{"compound": "gaseous CBr2I2", "system": "name: dibromodiiodomethane", "method": "G0W0@ωB97X-D3(BJ)//ωB97X-D3(BJ)", "remark": "not checked against measurements", "binding energy of occupied level 11, counted from the highest, with levels of like energy grouped [eV]": 21.8, "binding energy of occupied level 12, counted from the highest, with levels of like energy grouped [eV]": 22.9, "binding energy of occupied level 13, counted from the highest, with levels of like energy grouped [eV]": 24.8, "binding energy of occupied level 14, counted from the highest, with levels of like energy grouped [eV]": 26.9}